Computed values

With r2SCAN meta-GGA, we obtain for MgZnSn₄O₁₀ [Amm2] (+2% equibiaxial strain in (001)) an energy relative to the unstrained cell of 8.234 meV/atom and a mean in-plane stress, positive in tension of 5.154 GPa. With PET-MAD-S 1.6 (machine-learned potential), we obtain for TaNbN₂ [Imm2] (+1.5% equibiaxial strain in (001)) an energy relative to the unstrained cell of 10.26 meV/atom and a mean in-plane stress, positive in tension of 10.20 GPa. Calculations on Sc3AlO6 [Cm] (+0.8% uniaxial strain along [010]) with GGA-PBE yield an energy relative to the unstrained cell of 0.515 meV/atom and a uniaxial stress, positive in tension of 2.033 GPa. With GGA-PBE, we obtain for willemite-II Si3N4 [I-43d] (+1% uniaxial strain along [001]) an energy relative to the unstrained cell of 0.710 meV/atom and a uniaxial stress, positive in tension of 2.415 GPa. Calculations on Cd₄SSe₂Te [Pm] (-1% equibiaxial strain in (001)) with Stillinger-Weber (force field) yield an energy relative to the unstrained cell of 1.816 meV/atom and a mean in-plane stress, positive in tension of -1.039 GPa. Calculations on Na₂Ge₂Se₅ [Cmcm] (ε_[010] = -2.4%, uniaxial) with GGA-PBEsol yield an energy relative to the unstrained cell of 0.812 meV/atom and a uniaxial stress, positive in tension of -0.321 GPa. With PBEsol+D3(BJ), we obtain for AgCd₂CCl [P4/mmm] (+1.5% shear, axes [100] and [001]) an energy relative to the unstrained cell of 0.268 meV/atom and a shear stress of 0.342 GPa. With DFT-LDA, we obtain for MgSnGe₂Sb₄ [Cm] (ε_[010] = +1.5%, uniaxial) (remark: doubtful) an energy relative to the unstrained cell of 1.915 meV/atom. With GGA-PBEsol, we obtain for A15 Nb₃Ir (+2.4% equibiaxial strain in (001)) an energy relative to the unstrained cell of 27.24 meV/atom and a mean in-plane stress, positive in tension of 10.94 GPa. Calculations on a nanosheet of Sb₆STe₈ (+2.4% in-plane biaxial strain) with MACE-MPA-0 (machine-learned potential) yield an energy relative to the unstrained cell of 7.007 meV/atom and a mean in-plane stress, positive in tension of 1.388 N/m. Calculations on LiCaAlF₆ (LiCAF) (+1.5% equibiaxial strain in (0001)) with PET-OMat-S (machine-learned potential) yield an energy relative to the unstrained cell of 1.717 meV/atom and a mean in-plane stress, positive in tension of 1.498 GPa. Calculations on rutile SnO2 [P42/mnm] (-1.6% biaxial strain in the (001) plane) with rigid-ion Morse (force field) yield an energy relative to the unstrained cell of 8.044 meV/atom and a mean in-plane stress, positive in tension of -6.875 GPa.